Formula, Space group, Case, Method, Remark, Result
CuZrSi2, P4/nmm, "Cu/Si site exchange, charge: 0", r2SCAN, -, swap energy ΔE_swap for two nearby atoms 1.22 eV
Ca3AsCl3, Pm-3m, Cl vacancy, r²SCAN+rVV10 with HSE06 band edges, -, unpaired electron number in the q = +1 state 0.00; unpaired electron number in the q = 0 state 1
C4H16I4N2O2Pb, P21/c, "(100)-oriented surface, OH-terminated, with H, H and H beneath, from the bulk band edges", r²SCAN+rVV10, -, electron affinity (EA) 3.39 eV
columbite Nb2CoO6, -, "(100)-oriented surface, terminated by half a plane of Co, with O beneath", r²SCAN+U, -, unoccupied surface-state position below the conduction band edge 0.23 eV; mean tensile surface stress (τ_11 + τ_22)/2 -2.6 N/m
Pt4Ti2HfSb4, I-42m, "(101)-oriented surface, terminated by half a plane of Sb, with Pt beneath", r2SCAN, -, outward relaxation of surface Sb atoms relative to the slab center -0.18 Å
Ga2TeSe4, I4/m, I on Se's site, r²SCAN+rVV10 with HSE06 band edges, further charges may be stable, unpaired electron number in the q = +1 state 0.00; unpaired electron number in the q = 0 state 1
BaSi7N10, Pc, "V_Si, site 2a at 0.42 0.03 0.34", r²SCAN with HSE06 band edges, further charges may be stable, charge-state transition level (+4/+3) referenced to the VBM 0.12 eV; charge-state transition level (+4/+3) under the CBM 5.15 eV; charge-state transition level (+3/+2) referenced to the VBM 0.57 eV; charge-state transition level (+3/+2) under the CBM 4.71 eV; charge-state transition level (+2/+1) referenced to the VBM 1.81 eV; charge-state transition level (+2/+1) under the CBM 3.46 eV
Y3In5, Cmcm, "(110) surface, ending in In over In and 2 Y", r2SCAN, -, WF 3.84 eV
Au2Sr, Imma, "(011)-oriented surface, SrAu-terminated, with Au beneath", r2SCAN, -, mean tensile surface stress (τ_11 + τ_22)/2 0.2 N/m
SnCaBa2S4, P2/m, "(001)-oriented surface, terminated by half a plane of BaSn, with S beneath, from the bulk band edges", r²SCAN+rVV10, -, IP 2.86 eV
LuNbO4, P2/c, "(001) surface, ending in O over O and LuNb, from the bulk band edges", r2SCAN, -, IP 7.80 eV
CuGaOS, P21/c, interstitial H, r²SCAN with HSE06 band edges, -, charge-state transition level (+1/-1) referenced to the VBM 0.74 eV; charge-state transition level (+1/-1) under the CBM 0.59 eV
vysotskite (PdS), -, "(101)-oriented surface, Pd-terminated, with 2 S beneath, from the bulk band edges", r2SCAN, -, electron affinity (EA) 5.55 eV
C49 TiSi2, Cmcm, dilute Ge solute, r2SCAN, it replaces Si; with a chemical potential of -0.05 eV for the replaced atom, enthalpy of dissolution of the solute from its elemental form 0.27 eV
GaIn3O6, Ia-3, Mg_Ga, r²SCAN with HSE06 band edges, further charges may be stable, unpaired electron number in the q = 0 state 1; unpaired electron number in the q = -1 state 0.00
β-HfSrS3, -, "V_S, site 4c at 0.48 0.25 0.59, in the growth that favours it most", r²SCAN with HSE06 band edges, further charges may be stable, defect formation energy E^f for a mid-gap Fermi level -0.05 eV